formula & symmetry & functional & volume [Å³ per atom] \\
\hline
YBiHgO4 & C2/m & r2SCAN meta-GGA & 15.7 \\
Ca2 P1 Rh1 & R3m, rhombohedral & r2SCAN+rVV10 & 26.4 \\
Cs2TlSbF6 & R3 & r2SCAN meta-GGA & 22.4 \\
Y4SiS3 & I4/mmm & r2SCAN meta-GGA & 22.2 \\
Ti2CoRhBi2 & Pm & r2SCAN meta-GGA & 19.0 \\
Nb3Fe & P21/m & r2SCAN meta-GGA & 16.6 \\
Fe5 Ir1 & Cmmm, orthorhombic & r2SCAN meta-GGA & 12.4 \\
VMoIr6 & P-6m2 & r2SCAN meta-GGA & 14.1 \\
La1 Pt1 Y2 & Cmcm, orthorhombic & r2SCAN meta-GGA & 29.5 \\
Se1 Si1 U1 & I4/mmm, tetragonal & r2SCAN meta-GGA & 21.7 \\
Bi2 Co1 O8 Ru1 & Cmmm, orthorhombic & r2SCAN+U & 12.3 \\
La2Ni3Ga5 & Ibam & r2SCAN meta-GGA & 17.8 \\